DFT results

HfO2 in space group Pca2₁ (No. 29), (111)-oriented film under +1% epitaxial (biaxial) strain, coherent polarization switching through the tetragonal phase / HSE06 on r2SCAN+rVV10 geometries / calculated band gap E_g (at the transition state) 6.4 eV
tetragonal (P42/nmc) HfO2 with Al on 12.5% of the cation sites and F on 6.25% of the anion sites, stress-free, one quasi-random Hf28Al4O60F4 cell / r2SCAN+rVV10 (remark: not checked against measurements; the tetragonal cell is distorted, and is tetragonal only on average) / calculated band gap E_g (counting any defect levels) 4.9 eV
Ca-substituted wurtzite ZnO (33.3% cation-site substitution), zero external stress, random alloy modelled by one Zn32Ca16O48 SQS / HSE06 on r2SCAN+rVV10 geometries (remark: this method missed its lab check) / calculated band gap E_g (counting any defect levels) 3.3 eV
polar orthorhombic (Pca21) Hf0.5Zr0.5O2 with Si on 6.25% of the cation sites, (001) film at -2% biaxial strain, one quasi-random Hf15Zr15Si2O64 cell, uniform polarization reversal with the polar and spacer layers swapping roles / HSE06 on r2SCAN+rVV10 geometries / calculated band gap E_g (at the transition state) 5.9 eV